Simulation summary

Q: What does G0W0@ωB97X-D3(BJ)//ωB97X-D3(BJ) give for gaseous Sn(allyl)Cl3 (name: (allyl)trichlorotin) (remark: not checked against measurements)?
A: The IE of occupied level 2, numbered from the top with degenerate levels merged is 11.9 eV, the IE of occupied level 3, numbered from the top with degenerate levels merged is 12.2 eV, the IE of occupied level 4, numbered from the top with degenerate levels merged is 13.3 eV, the IE of occupied level 5, numbered from the top with degenerate levels merged is 13.5 eV, the IE of occupied level 6, numbered from the top with degenerate levels merged is 13.6 eV and the IE of occupied level 7, numbered from the top with degenerate levels merged is 14.5 eV.

Task: estimate the G0W0@ωB97X-D3(BJ)//ωB97X-D3(BJ) result for gaseous In(EtCp)Me2 (name: (ethylcyclopentadienyl)dimethylindium) (remark: not checked against measurements).
Answer: IE of occupied level 2, numbered from the top with degenerate levels merged 9.5 eV, IE of occupied level 3, numbered from the top with degenerate levels merged 11.0 eV, IE of occupied level 4, numbered from the top with degenerate levels merged 11.9 eV, IE of occupied level 5, numbered from the top with degenerate levels merged 12.8 eV, IE of occupied level 6, numbered from the top with degenerate levels merged 13.3 eV and IE of occupied level 7, numbered from the top with degenerate levels merged 13.7 eV